DFT results

DFT-r2SCAN predicts that titanium orthosilicate (TiSiO4) (space group P21/c, monoclinic) has an average volume per atom of 9.0 Å³ per atom.
DFT-PBE predicts that Mn6AlGe (space group P4/mmm, tetragonal) (remark: not the ground state) has an electronic DOS in a window of about ±0.2 eV centered on the Fermi energy of 1.204 states/eV per atom, a spin polarization ratio near the Fermi energy of 31.90 % and a maximum local spin moment of 1.817 μ_B.
DFT-PBE predicts that ScInGa2O6 (space group R3, rhombohedral) (under uniaxial strain of -2.4% in the [1-100] direction) has a calculated minimum direct band gap of 2.940 eV.
TPSS predicts that ordered Ta0.5Nb0.5N (space group P4/mmm, tetragonal) has a calculated band gap of 0.00 eV.
DFT-PBE gives Ir2PtCoSi4 (space group Pm, monoclinic) a Co-site bond length averaged over the 10 nearest neighbours of 2.600 Å.
BLYP gives L12 AuCu3 ((001) biaxial strain, ε = -0.8%) (remark: doubtful) a mean Fermi velocity ⟨vF⟩ of 8.910 10⁵ m/s.
PBE+U gives Ni2Ta2O7 (space group Ima2, orthorhombic) an a of 7.253 Å, a cell parameter along the b axis of 10.76 Å and a lattice constant c of 7.554 Å.
DFT-PBE gives Hf2ZrNbO8 (space group Pmm2, orthorhombic) (under uniaxial strain of -1.2% in the [001] direction) a calculated band gap of 0.00 eV.